Computed values

According to WC, Bi<sub>Sn</sub> (site 3 of 3) in Sn<sub>5</sub>Se<sub>7</sub> (space group C2/m, #12) (20% Bi-doped) has a density of states N(E) averaged over approximately E<sub>F</sub> ± 0.4 eV of 0.328 states/eV per atom. According to r2SCAN+SOC, La3CoBi (space group R-3m) has a density of states N(E) averaged over approximately E<sub>F</sub> ± 0.4 eV of 0.882 states/eV per atom.